Simulation summary

## (101) face of α-cristobalite SiO2 bearing 2.4 –OSi(CH3)3 and 2.4 –OH groups per square nanometer, band of the antisymmetric C-H stretch of CH3 bonded to Si (10 modes per cell) at the reacting site after the step O-H* + SiMe3(NMe2) → O-SiMe3* + HNMe2, 1.6 nm² cell
PBEsol results
remark: one of several forms of this termination; the product may have lower forms
average bond length for the stretching mode: 1.103 Å